First-principles data

| crystal | space group | system | method | result |
|---|---|---|---|---|
| tetragonal Mn3Co4Ge | P4/mmm | - | r2SCAN | shear modulus 119 GPa; Young's modulus 300 GPa |
| monoclinic Hf2Te5 | P2_1/m | - | r2SCAN+rVV10 | energy of formation -0.8 eV per atom |
| LiNi2O4 | Fd-3m | (100) surface | r2SCAN | surface energy 0.9 J/m² |
| MnCoIrSi | F-43m | double counting: fixed, kelvin: 1200 | PBEsol+DMFT at 1200 K with a fixed double counting | magnetic ions' share of the states at the poorer edge of the gap by DMFT, taken as 0 if there is no gap or a wide band sets it 0.00 % |